| compound | system | functional | remark | solute segregation energy with respect to the most stable solute site in bulk Ru (negative for attraction) [eV] |
|---|---|---|---|---|
| O interstitial at the asymmetric 86° (8 -9 1 5)/(4 -3 -1 -15) grain boundary in hcp Ru | site ranked 136 of 143 from the most stable by a learned potential, 0.97 solute atoms per nm² | r2SCAN | not checked against measurements | -0.15 |